DFT results

Crystal, Symmetry, Functional, Computed Eg (monolayer) [eV]
CuAgBr2, Cm, HSE06, 2.90
CaSO4·2H2O, C2/c, HSE06, 6.82